{"compound": "monoclinic MoCs2O2S2", "space_group": "C2/c", "system": "(001) in-plane biaxial strain of -2.4%", "method": "DFT-PBEsol", "calculated electronic band gap [eV]": 2.23}
{"compound": "orthorhombic HfSr2S4", "space_group": "Pbam", "method": "DFT-PBEsol", "E_f [eV per atom]": -1.95}
{"compound": "In2Al2SbAs3", "space_group": "P-4m2", "system": "+0.75% uniaxial strain along [001]", "method": "DFT (r2SCAN)", "cell volume per atom [Å³ per atom]": 27.1}
{"compound": "SiSn", "space_group": "P-6m2", "system": "at 3 GPa", "method": "DFT (r2SCAN)", "remark": "without LO-TO splitting", "highest Γ-point phonon frequency [cm^-1]": 465}
{"compound": "monoclinic Pb3SeTe2", "space_group": "C2/c", "method": "DFT-PBEsol", "E_f [eV per atom]": -0.42}
{"compound": "La2Y2O4TeSe", "space_group": "Amm2", "system": "+2% biaxial strain in the (001) plane", "method": "DFT (r2SCAN)", "E(ε) − E(0) [meV atom⁻¹]": 9.203, "⟨σ∥⟩ (tension positive) [GPa]": 3.562}
{"compound": "CsBiTe2", "space_group": "R-3m", "method": "DFT-PBEsol", "cell volume per atom [Å³ per atom]": 39.7}
{"compound": "monoclinic Co2SbAsS2", "space_group": "P21", "system": "uniaxial strain ε = +2% along [001]", "method": "hybrid DFT (HSE06)", "softest optical mode frequency at q = 0 (negative if unstable) [cm^-1]": 131.1}